Formula; Symmetry; Functional; Mean Bader charge (La) [e]; Mean Bader charge (Ge) [e]; Mean Bader charge (S) [e]
GeLa6S5; C2/m, monoclinic; r2SCAN+rVV10; 1.59; -1.91; -1.53